Calculated properties

1. tetragonal rutile SnO2, Pt substituting for Sn, total spin moment of 1 μB in the +1 charge state and 0 μB in the 0 charge state: DD-r2SCAN (remark: such barriers missed their lab check, and real ones can be far lower) classical capture barrier from the configuration-coordinate curves (electron capture at charge +1) 1.09 eV, Marcus capture barrier (electron capture at charge +1) 1.33 eV, classical capture barrier from the configuration-coordinate curves (hole capture at charge 0) 0.11 eV, Marcus capture barrier (hole capture at charge 0) 0.08 eV
2. m-HfO2, pair made of interstitial H and W substituting for Hf, total spin moment of 0 μB in the +3 charge state and 1 μB in the +2 charge state: DFT-HSE06 (remark: the pair isn't bound at some charges; the host also self-traps holes; such barriers missed their lab check, and real ones can be far lower) classical capture barrier from the configuration-coordinate curves (hole capture at charge +2) 0.93 eV, Marcus capture barrier (hole capture at charge +2) 0.79 eV